DFT results

## NaPbErCl<sub>6</sub> in #163
r2SCAN+rVV10 results
energy separation ΔE to the next valence band: 0.44 eV

## Sr<sub>2</sub>ZrVO<sub>6</sub> in #14
r2SCAN+U results
absolute difference between majority- and minority-spin VBM energies: 1.40 eV
energy separation between the spin-up and spin-down conduction band minima: 0.62 eV